Computed values

[DFT (PBEsol)] LiO4PZn [I-4, No. 82], uniaxial strain ε = -1% along [100]: strain energy = 0.204 meV/atom, tension-positive uniaxial stress = -0.543 GPa
[r2SCAN+D3(BJ)] monoclinic GaTe [C2/m, No. 12], uniaxial strain ε = +1.5% along [010]: strain energy = 1.428 meV/atom, tension-positive uniaxial stress = 0.991 GPa
[r2SCAN meta-GGA] zincblende BeTe, +2.25% [110]/[001] shear strain: strain energy = 1.869 meV/atom, tangential stress = 1.175 GPa
[SevenNet-0 (machine-learned potential)] Fe3Si2W [P4/mmm, No. 123], uniaxial strain ε = -0.75% along [100]: strain energy = 0.195 meV/atom, tension-positive uniaxial stress = -0.721 GPa
[GFN1-xTB (tight binding)] Al2BGaP4 [P3m1, No. 156], (0001) plane strained biaxially by +1.5%, remaining dimensions unchanged: strain energy = 5.206 meV/atom, average in-plane stress (tensile positive) = 2.767 GPa
[r2SCAN+D3(BJ)] Ga2SSe2 [Cm, No. 8], ε_biax = -3% in the (100) plane: strain energy = 20.46 meV/atom, average in-plane stress (tensile positive) = -5.062 GPa
[r2SCAN meta-GGA] RbCdCl3 [P63/mmc], +1.5% biaxial strain in the (10-10) plane: strain energy = 1.423 meV/atom, average in-plane stress (tensile positive) = 0.506 GPa
[DFT (PBEsol)] orthorhombic perovskite BaO3Ti, +1.5% [010]/[001] shear strain: strain energy = 0.200 meV/atom, tangential stress = 0.354 GPa
[r2SCAN meta-GGA] MgZn2S2Te [Imm2], -0.8% uniaxial strain along [100]: strain energy = 0.379 meV/atom, tension-positive uniaxial stress = -0.612 GPa
[r2SCAN meta-GGA] Br6PbRbTl [P312, No. 149], ε_biax = +1.5% in the (11-20) plane: strain energy = 0.532 meV/atom, average in-plane stress (tensile positive) = 0.142 GPa
[PET-OMat-S (machine-learned potential)] Co4Ge4Zr3 [Immm, No. 71], (001) plane strained biaxially by -2.4%, remaining dimensions unchanged: strain energy = 21.98 meV/atom, average in-plane stress (tensile positive) = -10.32 GPa
[r2SCAN+SOC] GeO2 [Ima2], -1% uniaxial strain along [100]: strain energy = 0.273 meV/atom, tension-positive uniaxial stress = -0.440 GPa
[r2SCAN meta-GGA] Al6BGaN8 [P-4m2, No. 115], ε_biax = -1% in the (001) plane: strain energy = 2.256 meV/atom, average in-plane stress (tensile positive) = -3.484 GPa
[vdW-DF-cx] beta-Ga2O3 [C2/m], +3% biaxial strain in the (010) plane, other dimensions held: strain energy = 21.18 meV/atom, average in-plane stress (tensile positive) = 9.854 GPa
[DFT-LDA] Ge2LaPdSi [I4mm, No. 107], ε_biax = +1% in the (100) plane (remark: doubtful): strain energy = 1.245 meV/atom
[PET-OMAD-S+D3(BJ) (machine-learned potential)] tetragonal rutile O2Sn, ε_biax = +1% in the (100) plane: strain energy = 1.704 meV/atom, average in-plane stress (tensile positive) = 2.412 GPa
[HSE06 hybrid DFT] Ag3AsSe4 [P-43m, No. 215], ε_biax = -0.8% in the (111) plane: strain energy = 0.697 meV/atom, average in-plane stress (tensile positive) = -0.530 GPa
[DFT (PBEsol)] matlockite-type BaClF [P4/nmm, No. 129], +2.4% [001]/[110] shear strain: strain energy = 0.832 meV/atom, tangential stress = 0.494 GPa
[r2SCAN meta-GGA] AgGa4InS4Se4 [P-42m, No. 111], +2.25% [110]/[001] shear strain: strain energy = 0.702 meV/atom, tangential stress = 0.413 GPa
[DFT (PBEsol)] Hg2MgS3 [Cc, No. 9], +3.6% [010] uniaxial strain, lateral dimensions fixed: strain energy = 8.293 meV/atom, tension-positive uniaxial stress = 2.992 GPa
[SCAN+rVV10] CuAu-I ordered In0.5Ga0.5As [P-4m2, No. 115], +3% [001] uniaxial strain, lateral dimensions fixed: strain energy = 6.695 meV/atom, tension-positive uniaxial stress = 2.755 GPa
[PET-OMAD-S+D3(BJ) (machine-learned potential)] Rb2TeS2 [Cmc21], +1% biaxial strain in the (001) plane: strain energy = 0.933 meV/atom, average in-plane stress (tensile positive) = 0.510 GPa
[r2SCAN meta-GGA] Cd2MgS3 [I-4m2, No. 119], +1.5% [001] uniaxial strain, lateral dimensions fixed: strain energy = 0.983 meV/atom, tension-positive uniaxial stress = 1.077 GPa
[DFT (PBEsol)] w-BN [P63mc, No. 186], +2.25% [1-100]/[11-20] shear strain: strain energy = 3.755 meV/atom, tangential stress = 9.099 GPa
[MACE-MPA-0 (machine-learned potential)] Ga2In3P2Sb3 [C2, No. 5], (010) plane strained biaxially by +1.6%, remaining dimensions unchanged: strain energy = 4.972 meV/atom, average in-plane stress (tensile positive) = 1.641 GPa
[DFT-LDA] InN3ScY [I4mm, No. 107], ε_biax = +1.6% in the (001) plane: strain energy = 6.372 meV/atom, average in-plane stress (tensile positive) = 4.920 GPa
[DFT (PBEsol)] Ag2MgSe4Ti [I-4, No. 82], +1.5% [110]/[001] shear strain: strain energy = 0.199 meV/atom, tangential stress = 0.166 GPa
[DFT (PBEsol)] Ca2SnTe3 [Immm, No. 71], uniaxial strain ε = -2% along [010]: strain energy = 4.523 meV/atom, tension-positive uniaxial stress = -2.396 GPa
[DFT-LDA] ordered In0.5Ga0.5S [P21/m, No. 11], ε_biax = +0.8% in the (010) plane: strain energy = 0.372 meV/atom, average in-plane stress (tensile positive) = 0.389 GPa
[DFT (PBEsol)] rocksalt PbSe, ε_biax = +1.2% in the (110) plane: strain energy = 2.439 meV/atom, average in-plane stress (tensile positive) = 1.156 GPa
[PET-MAD-S 1.6+D3(BJ) (machine-learned potential)] Mg3CdO4 [Pmmm], +1.5% uniaxial strain along [100]: strain energy = 1.792 meV/atom, tension-positive uniaxial stress = 3.718 GPa
[BEEF-vdW] RuAsP [Pmn21], +3% biaxial strain in the (001) plane, other dimensions held: strain energy = 31.76 meV/atom, average in-plane stress (tensile positive) = 9.992 GPa